Computed values

1. rutile SnO2, (001) plane strained biaxially by +3%: LDA lowest q = 0 optical phonon frequency ν_opt (minus sign if imaginary) 130.0 cm-1